CoMoNb₂ [P4/mmm, No. 123], uniaxial [001] strain of +1.2% by HSE → mean density of states in a window of roughly ±0.2 eV centred on E_F 0.499 states/eV per atom, electron spin polarization in an energy window around E_F 48.11 %, maximum atom-resolved spin moment 1.891 μ_B, strain energy E_s 2.089 meV/atom, uniaxial stress (tension positive) 3.327 GPa
Zn3InSnSe2 [R-3m] by GGA-PBEsol → mean density of states in a window of roughly ±0.2 eV centred on E_F 0.208 states/eV per atom, isotropic shear modulus μ (Hill approximation) 25.11 GPa, modulus of elasticity (Hill average) 66.20 GPa, C11 87.19 GPa, C12 40.63 GPa, C13 35.71 GPa
TaO (tantalum monoxide) [P4/nmm, No. 129] by r²SCAN → mean density of states in a window of roughly ±0.2 eV centred on E_F 0.621 states/eV per atom, average electron speed at the Fermi level 4.078 10⁵ m/s
W₅AlTa₄ [P4/mmm, No. 123], +1% (001) biaxial strain by optB88-vdW → mean density of states in a window of roughly ±0.2 eV centred on E_F 0.701 states/eV per atom